[PBEsol on HSE06 geometries] monoclinic zirconia, Nb_Zr-Sr_Zr associate, charge 0, spin 1/2, about C1 symmetry, nucleus: Zr with 7 O at 2.03 to 2.48 Å, 2.04 Å from the atom with the most spin (remark: this charge is never the stable one; the isotropic part lacks core polarization): axial ⁹¹Zr hyperfine coupling b (A∥ = a + 2b) = 0.58 MHz
[HSE06] ordered Hf0.5Zr0.5O2 (Pc), W_Hf-Vac_Zr associate, polar orthorhombic phase, Hf and Zr in alternate (001) planes, charge -3, spin 1/2, about C1 symmetry, nucleus: Zr with 7 O at 2.04 to 2.25 Å, 3.47 Å from the atom with the most spin (remark: hardly checked against measurements for such a metal; the isotropic part lacks core polarization): axial ⁹¹Zr hyperfine coupling b (A∥ = a + 2b) = -0.69 MHz